First-principles data

Bi$_{3}$Sb$_{3}$F$_{22}$ [P1]
functional: r2SCAN+rVV10
electron self-trapping energy: 1.79 eV
depth of the self-trapped electron's level: 3.60 eV
self-trapping energy of an electron on a metal or metalloid: 1.79 eV